Computed values

compound & space group & case & functional & remark & result \\
\hline
amorphous indium zinc oxide with an atomic In:Zn ratio of 1:2 & - & Zn atom (bonded to 4 O; to 5 O without the defect; 2.20 Å from the defect) at interstitial H (charge -1; as a hydroxyl; nearest metals Zn at 2.2 Å, Zn at 2.2 Å, Zn at 2.6 Å, In at 2.7 Å and In at 2.9 Å) & r²SCAN & such values missed their lab check; a learned potential made the glass; it may ionize in a larger cell; metals trap two of the electrons, and in HSE06 such forms are almost never as stable as charge +1; the sign means little, as η is near 1 & quadrupole coupling C_Q of ⁶⁷Zn 20.6 MHz; field-gradient asymmetry η 0.96 \\
unmodified nickel (111) & - & ordered monolayer of the thiol C6HF5S (R-SH → RS* + ½ H2, R = pentafluorophenyl), 2.75 molecules per nm², 1 per cell & rev-vdW-DF2 & not checked against measurements; a lower structure may have been missed & reaction energy per molecule (from the uncoated surface and the gas, negative if favourable) -1.92 eV; reaction energy per area (from the uncoated surface and the gas, negative if favourable) -5.3 eV/nm² \\
•Si≡O_3 centre near the Si(001)/SiO$_2$ interface (model 3) & - & 3.6 Å into the amorphous SiO2 from interface 2, total charge 0, reaction: Si-H + NH3 → Si-NH2 + H2 & HSE06 + transition-state theory with a kT/h prefactor & one path at one site in one model; an end point may not be fully relaxed; the reactants have a lower arrangement; not checked against measurements & log10 of the zero-point-corrected forward rate per second (at 125 °C) -2.7; log10 of the zero-point-corrected forward rate per second (at 400 °C) 3.9 \\
α-cristobalite SiO$_2$(101) with 4.9 single Si-OH groups per nm² & - & reaction O-H* + Co(iPr-amd)2 → O-Co(iPr-amd)* + HiPr-amd (first ligand exchange; iPr-amd = N,N'-diisopropylacetamidinato), 1.63 nm² cell & RPBE//r2SCAN+rVV10 & not checked against measurements; its electronic state is in doubt & adsorption energy before reaction (negative if bound) 0.61 eV \\
amorphous gallium zinc oxide with an atomic Ga:Zn ratio of 5:1 & - & O atom (neighbours Ga at 1.81 Å (which has 4 O), Ga at 1.92 Å (5 O), Zn at 2.02 Å (4 O)), defect-free, quenched sample 5, 1 eV broadening, energy scale calibrated to ZnO's measured peak & r2SCAN with half a core hole & not checked against measurements; a learned potential made the glass & peak cross-section of the O K-edge absorption (1st of 2 peaks) 0.98 Mb; peak cross-section of the O K-edge absorption (2nd of 2 peaks) 1.11 Mb \\
AlH2(acac) adsorbed on Co(0001) & - & acac: acetylacetonate & rev-vdW-DF2 & some starts fell apart, so it may be short-lived & zero-point energy change on adsorption -0.06 eV; net Bader charge on the adsorbate -0.19 e; work function change on adsorption (one adsorbate per 0.85 nm²) -1.09 eV; highest harmonic wavenumber of the adsorbate 3043 cm-1 \\
4H-silicon carbide & - & vacancy on the C sublattice adjacent to a F atom occupying a C lattice site, on the hexagonal site of C and the quasi-cubic site of C, net spin 0 μB at charge +1 and 1 μB at charge 0, in a metastable form at charge 0 & r²SCAN & it has rearranged away from the named sites; such values missed their lab check & emission width at 0 K (hole capture at charge 0) 0.38 eV \\
subsurface nitrogen occupying an interstitial position in Al-terminated theta-CuAl$_2$(001) & - & the most weakly bound atom of an adsorbed layer of 5.5 N atoms/nm² (4 per cell), with the others left on the surface, most stable site 2.15 to 5 Å deep & BEEF-vdW on rescaled rev-vdW-DF2 geometries & the same calculation in rev-vdW-DF2 missed its lab check on pure metals & energy relative to N on the surface 0.72 eV \\
W(Ag) Σ3 (112)/[1$\bar{1}$0] symmetric tilt grain boundary, bcc W host with Ag at the boundary & - & substituting on the most open W site, one solute atom per 0.74 nm² & r²SCAN & this method missed its lab check & segregation energy from a substitutional site in bulk W (negative if bound) -0.20 eV \\
Si dangling bond with three Si back-bonds in the presence of added SH, near the HfSiO$_4$/Si(001) interface & - & 0.6 Å into the Si from interface 2, the lower (001) face of Si against HfSiO4 & r²SCAN & one site in one model; shallow levels aren't counted; a lower structure may be missing; its depth differs with its charge & stable charge across the gap of Si 0.00 e \\
amorphous In-Ga-Zn-O (In:Ga:Zn = 3:1:1) & - & O atom (neighbours In at 2.09 Å (which has 6 O), In at 2.21 Å (5 O), In at 2.22 Å (6 O), Zn at 2.37 Å (5 O); 2.62 Å from the defect) at an O vacancy with one H 2.2 Å away (charge -1; as H on metal; the missing O was bonded to 2 In and 1 Zn; the metals nearest to the vacant site are In at 1.6 Å, Zn at 1.7 Å, In at 2.4 Å, Ga at 3.3 Å and In at 3.5 Å) & r2SCAN ΔSCF & not checked against measurements; a learned potential made the glass; it may ionize in a larger cell; metals trap two of the electrons, and in HSE06 such forms are almost never as stable as charge +1; without the cell's charged background, about 0.2 eV higher per unit of positive charge & core-level O 1s binding-energy shift (relative to its element's mean in the defect-free film) -0.64 eV \\
elementary step CH$_3$CH$_2$I* → C$_2$H$_5$* + I* on PF$_3$-covered Rh(111) with 3.0 preadsorbed PF$_3$ per nm² & - & 1.01 nm² cell & RPBE//rev-vdW-DF2 & any barrier to entering the layer is left out & energy of the transition state relative to the gas-phase reactant 0.70 eV \\
Ge-doped BP (F-43m, 6.7×10²⁰ cm⁻³, 1.56% of B sites substituted) & - & periodic array of neutral dopants, at the undoped r2SCAN lattice, no spin-orbit coupling & r²SCAN & not checked against measurements & shift of the valence band edge on doping (aligned at the host's cores) -0.018 eV; spectral weight kept by the valence band edge 99 %; share of the valence band edge on Ge 0.9 %; shift of the conduction band edge on doping (aligned at the host's cores) -0.070 eV; spectral weight kept by the conduction band edge 98 %; share of the conduction band edge on Ge 2.7 % \\
bulk MgCl2 & R-3m & etch reaction MgCl2(s) + 2 Hacnac(g) → Mg(acnac)2(g) + 2 HCl(g) (acnac = 4-iminopent-2-en-2-olate) & ωB97M-V//r2SCAN+rVV10 & only r2SCAN+rVV10 has a lab check's verdict & overall reaction energy per atom removed 2.16 eV \\
amorphous gallium zinc oxide with an atomic Ga:Zn ratio of 2:1 & - & O atom (neighbours Ga at 1.89 Å (which has 4 O), Ga at 1.91 Å (4 O), Ga at 1.96 Å (5 O); 2.47 Å from the defect) at an O vacancy (charge +2; the missing O was bonded to 3 Ga; nearest metals Ga at 2.2 Å, Ga at 2.2 Å, Ga at 2.8 Å, Ga at 3.3 Å and Zn at 3.4 Å), 1 eV broadening, energy scale calibrated to ZnO's measured peak & r2SCAN with half a core hole & not checked against measurements; a learned potential made the glass; includes a lasting rearrangement of the glass & peak cross-section of the O K-edge absorption (1st of 3 peaks) 1.02 Mb; peak cross-section of the O K-edge absorption (2nd of 3 peaks) 0.97 Mb; peak cross-section of the O K-edge absorption (3rd of 3 peaks) 0.87 Mb \\
monoclinic hafnia & P2$_1$/c & La atom occupying a Hf lattice site adjacent to a La atom occupying a Hf lattice site, charge -1, spin 1/2, about C1 symmetry, nucleus: O with 2 Hf at 2.08 to 2.12 Å and 2 La at 2.38 to 2.39 Å, 2.52 Å from the atom with the most spin & HSE06 & this charge is never the stable one & principal ¹⁷O hyperfine value (smallest in size) 1.79 MHz; principal ¹⁷O hyperfine value (middle in size) 1.91 MHz; principal ¹⁷O hyperfine value (largest in size) -22.3 MHz; core-polarization part of the isotropic ¹⁷O hyperfine coupling 6.56 MHz \\
amorphous indium zinc oxide with an atomic In:Zn ratio of 1:5 & - & Zn atom (bonded to 4 O at 1.93 to 2.01 Å) (the higher in coupling of 2 such), defect-free, quenched sample 4 & r²SCAN & such values missed their lab check; a learned potential made the glass & quadrupole coupling C_Q of ⁶⁷Zn 5.4 MHz; field-gradient asymmetry η 0.37 \\
a-As$_2$Se$_3$ & - & one N2 molecule, at one cell's bottleneck, centred 2.36 Å from the nearest atom of the undisturbed glass, closest contact N to Se 2.76 Å, at the transition state & r2SCAN+rVV10 & a learned potential made the glass; one of the path's saddles is unconfirmed, so the barrier may be too low; a lower path may be missing & harmonic wavenumber of the guest with the glass held still (highest mode) 2400 cm-1; harmonic wavenumber of the guest with the glass held still (2nd highest mode) 250 cm-1; harmonic wavenumber of the guest with the glass held still (3rd highest mode) 210 cm-1; harmonic wavenumber of the guest with the glass held still (4th highest mode) 130 cm-1; harmonic wavenumber of the guest with the glass held still (5th highest mode) 120 cm-1 \\
Al$_3$Ru$_2$ & I4/mmm & K atom occupying a Ru lattice site & optB86b-vdW on r2SCAN geometries & not checked against measurements; may not be converged with the cell's size & solution energy (against bulk K and bulk Ru) 6.25 eV \\
W adatom on Ti(0001) & - & - & transition-state theory on r2SCAN+rVV10 with PBEsol's prefactor & this method missed its lab check on barriers; functionals disagree on its spin & rate per path of hopping in the easiest direction (25 °C) 4.2e+10 s⁻¹ \\
Ta$_3$N$_5$ (tantalum(V) nitride) & Cmcm & Pd atom occupying a Ta lattice site, on the 4c site with 6 N neighbours at a mean 2.08 Å & r²SCAN & a lower state may be missing; the spin is unsure & unpaired electrons (charge -1) 0.0; unpaired electrons (charge -2) 1; unpaired electrons (charge -3) 0.0; unpaired electrons (charge -5) 0.0; local moment on the Pd atom (charge -2, in its PAW sphere) 0.47 μB \\
HfC (hafnium monocarbide) & Fm$\bar{3}$m & vacancy-assisted In migration, on C's site, paired with a vacancy of C & optB86b-vdW on r2SCAN geometries & not checked against measurements & solute-vacancy binding energy (positive if they attract) 0.09 eV \\
Ti2N & P42/mnm & Sb migration by the interstitial mechanism & r²SCAN & - & magnetic moment of Sb (at the transition state) 0 μB; relaxation volume (at the transition state) 22.0 Å³; shortest Sb-Ti distance (at the transition state) 2.37 Å; shortest Sb-N distance (at the transition state) 2.68 Å \\
F diffusion from a deeper to a shallower site at Co/Si-terminated CoSi$_2$(110) & - & 1.2 F atoms/nm², from its most stable site 2.15 to 4.3 Å deep to that up to 2.15 Å deep & r2SCAN+rVV10 on rescaled rev-vdW-DF2 geometries & not checked against measurements; not the effective barrier, as the route passes a lower minimum that would trap the atom & energy of the saddle point relative to the starting site (without zero-point energy) 0.73 eV \\
GaAs (gallium(III) arsenide) & - & vacancy on the As sublattice adjacent to a C atom occupying an As lattice site, net spin 0 μB at charge 0 and 1 μB at charge -1, in a metastable form at charge 0 & HSE06 & one charge is never the lowest (negative U); such values missed their lab check & relaxation energy (charge 0, from the geometry of charge -1) 0.38 eV; Huang Rhys factor (charge 0, from the geometry of charge -1) 32; effective phonon energy (charge 0, along the 0/-1 configuration coordinate) 12 meV; relaxation energy (charge -1, from the geometry of charge 0) 0.46 eV; Huang Rhys factor (charge -1, from the geometry of charge 0) 36; effective phonon energy (charge -1, along the 0/-1 configuration coordinate) 12 meV \\
gas-phase dissociation Sn(MeCp)2⁻ (rearranged) → Sn(MeCp) + MeCp⁻ & - & - & ωB97M-V//ωB97X-D3(BJ) & not checked against measurements & dissociation energy at 0 K 1.38 eV \\
Si (silicon) & Fd$\bar{3}$m & Rh on Si's site at the perfect screw dislocation, Burgers vector 1/2⟨110⟩, line along ⟨110⟩, core structure: glide set, reconstructed with a double period, one defect per 15.4 Å of line & HSE06 on r2SCAN geometries & not checked against measurements & most stable charge state (at the core, Fermi level at mid-gap) -1 e; most stable charge state (in the bulk, Fermi level at mid-gap) 1 e; transition level above the bulk valence band (+1/0, in the bulk) 0.59 eV; transition level above the bulk valence band (0/-1, in the bulk) 0.88 eV \\
gas-phase ligand-exchange reaction PtF$_6$ + GeH$_4$ → PtHF$_5$ + GeH$_3$F & - & - & r2SCAN-D4//ωB97X-D3(BJ) & not checked against measurements; a species has a lower, rearranged form; strong spin-orbit coupling is left out & reaction enthalpy at 298 K -126.2 kJ/mol \\
amorphous InGaZnO4 with 6.9 OH per nm² & - & band of the Ga-O stretch of OH bonded to Ga and W (mixed with the antisymmetric W-F stretch of F bonded to W; Ga-F stretch of F bonded to Ga and W; one mode per cell) at the reacting site before the step O-WF5* + H2O → O-WF4(OH)* + HF (earlier: WF6 binds at O-H and loses F as HF), 1.2 nm² cell & PBEsol & not checked against measurements; one small patch, and a learned potential made the glass & infrared intensity (per cell, field normal to the surface) 4.1 km/mol \\
unmodified platinum (111) & - & ordered monolayer of the thiol C12H23F3S (R-SH → RS* + ½ H2, R = 12,12,12-trifluorododecyl), 3.75 molecules per nm², 1 per cell & rev-vdW-DF2 & this kind of calculation missed its lab check; such tilts were far too large & tilt of the tails from the surface normal 47 degrees \\
B1-MgO/B1-ZnO (110) superlattice & - & 2 and 2 cation planes in turn, stress-free, space group Pmmn, pseudocubic axes a ≤ b & r2SCAN+rVV10 & this method missed its lab check & soft-mode frequency along a 167 cm-1; soft-mode frequency along b 167 cm-1; soft-mode frequency along c 217 cm-1; soft-mode share of the ionic permittivity along a 0.24; soft-mode share of the ionic permittivity along b 0.24; soft-mode share of the ionic permittivity along c 0.19 \\
reaction of [Ti(C$_5$H$_7$O$_2$)(OH)$_3$(H$_2$O)] with C$_5$H$_8$O$_2$ in water to give [TiO(C$_5$H$_7$O$_2$)$_2$(H$_2$O)] and 2 H$_2$O & - & ligand, in any protonation state: acetylacetonate & PBE0-D3(BJ)/SMD//B3LYP-D4 with no outer waters & not checked against measurements, and ωB97M-V/SMD's mean absolute error on binding constants is 9.3 log units & log10 of the equilibrium constant at 25 °C 4.7 \\